With DD-PBE0 on HSE06 geometries, we obtain for the vacancy–lanthanum complex (V_{O}–La_{Hf}) in baddeleyite-type hafnium dioxide (charge state -2, total spin 1/2, O site with CN = 3 (avg. O–Hf 2.08 Å), point group ≈ C1) a total spin-up minus spin-down population of the Hf atoms of 0.61 electrons, a total spin-up minus spin-down population of the La atoms of 0.03 electrons and a total spin-up minus spin-down population of the O atoms of 0.37 electrons.
With DD-PBE0 on HSE06 geometries, we obtain for a nitrogen interstitial (N_{i}) in ordered Hf0.5Zr0.5O2 [Pc, monoclinic] (spin-1/2 center of approximate C1 symmetry in the 0 charge state, polar o-phase, Hf and Zr ordered on alternate (001) planes) a total spin-up minus spin-down population of the Hf atoms of 0.01 electrons, a total spin-up minus spin-down population of the N atoms of 0.69 electrons, a total spin-up minus spin-down population of the O atoms of 0.30 electrons and a total spin-up minus spin-down population of the Zr atoms of 0.00 electrons.
With HSE06, we obtain for an oxygen divacancy (V_{O}–V_{O}) in hafnium(IV) silicate (HfSiO4) [I41/amd, tetragonal] (q = +1, S = 1/2, approximately C_2v symmetry) a total spin-up minus spin-down population of the Hf atoms of 0.30 electrons, a total spin-up minus spin-down population of the O atoms of 0.28 electrons and a total spin-up minus spin-down population of the Si atoms of 0.41 electrons.